hydroxylated monoclinic HfO2(-111), with 2.3 terminal OH and 2.3 bridging OH per nm², Cl atom (bonded to Al) of intact adsorbed AlCl3, coverage 0.76 per nm² by r2SCAN ΔSCF on r2SCAN+rVV10 geometries (remark: not checked against measurements) -> Cl 2p3/2 core-level shift with respect to Al-bound Cl in gaseous AlCl₃ -3.51 eV, Cl 2p3/2 BE shift, initial-state part (reference: Cl bonded to Al in gas-phase AlCl₃) -2.41 eV, Cl 2p3/2 BE shift due to final-state effects, referenced to Cl bound to Al in AlCl₃ vapor -1.10 eV